DFT results

sX-LDA gives HfMoN in P4/nmm, tetragonal a calculated bandgap energy of 0.00 eV.